First-principles data

r²SCAN+rVV10 predicts that the band of the symmetric C-H stretch of CH2 bonded to C and N (2 modes per cell) at the reacting site after the step O-H* + Hf(NEtMe)4 → O-Hf(NEtMe)3* + HNEtMe on amorphous SiO2 with 4.1 OH/nm² (1.5 nm² per periodic cell) (remark: not checked against measurements; one small patch, and a learned potential made the glass; the product may have lower forms) has an IR band intensity per simulation cell (electric field along the surface normal) of 3.0 km/mol.

r²SCAN with semicore states predicts that an O atom (bonded to 1 In, 1 Ga and 2 Zn at 1.90 to 2.17 Å) (the higher in coupling of 2 such) in amorphous-phase InGaZnO4 (undefected host, quenched structure no. 5) (remark: such values missed their lab check; a learned potential made the glass) has a ¹⁷O QCC (C_Q) of -2.88 MHz.